GaNb$_{3}$N (space group Cmcm), (001) plane strained biaxially by -0.8% by DFT-r2SCAN => calculated band gap 0.00 eV
Na$_{2}$SrS$_{2}$ (space group I4/mmm) by rMGGAC => calculated band gap 3.47 eV
Cu$_{5}$In$_{4}$Co (space group P3m1), with the lattice vectors of CoAg$_{4}$Cu$_{5}$ by DFT-PBEsol => calculated band gap 0.00 eV
Pb$_{2}$PtLaSi (space group I4mm) by AM05 => calculated band gap 0.00 eV
Fe$_{2}$CuInSe$_{4}$ (space group I-42m) by DFT-r2SCAN => calculated band gap 0.00 eV
Zn$_{2}$Hg$_{4}$MgSe$_{7}$ (space group Imm2) by DFT-r2SCAN => calculated band gap 0.26 eV
Ca$_{2}$SrBaS$_{8}$ (space group P422) by SCAN => calculated band gap 1.69 eV
Fe2Pd3Pt2Ni (space group Amm2), -3% uniaxial strain along [010] by PBEsol+DMFT => calculated band gap 0.00 eV